Calculated properties

FeIr4In3 (P4/mmm), on the lattice of FeIr4Al3 by r2SCAN+SOC => calculated VBM–CBM gap 0.0 eV
tetragonal WIr3Ni4 (I4/mmm) by DFT-PBEsol => calculated VBM–CBM gap 0.0 eV
monoclinic Ge2H2Cl4 (P21/c) by r2SCAN+D3(BJ) => calculated VBM–CBM gap 4.5 eV
rhombohedral In3AlNAs3 (R3m) by DFT-HSE06 => calculated VBM–CBM gap 0.0 eV
rhombohedral ordered Hg0.4Cd0.6S0.8Te0.2 (R3m), ε_biax = +0.75% in the (10-10) plane by DFT-HSE06 => calculated VBM–CBM gap 0.0 eV
C5H7F2N5 (Pnma) by TASK => calculated VBM–CBM gap 4.1 eV
hexagonal lead(II) telluride (P63/mmc), uniaxially strained by -2% along [0001] by SCAN => calculated VBM–CBM gap 0.0 eV; vs lab value: unstrained PbTe (cubic, Fm-3m): band gap = 0.29 eV (300 K)
tetragonal RbSbV2O6 (I-42m) by DFT-PBEsol => calculated VBM–CBM gap 0.0 eV
C2H5F6N2Sb (P21/c) by r2SCAN+D4 => calculated VBM–CBM gap 6.0 eV
cubic Rb2PdH6 (Fm-3m), ε_biax = +1% in the (001) plane by DFT-HSE06 => calculated VBM–CBM gap 4.5 eV
monoclinic InGaAl4Sb4P2 (Cm), at the lattice parameters of InGaAl4Sb4As2 by revM11 => calculated VBM–CBM gap 5.3 eV
triclinic Zr10CrW (P-1) by DFT-HSE06 => calculated VBM–CBM gap 0.0 eV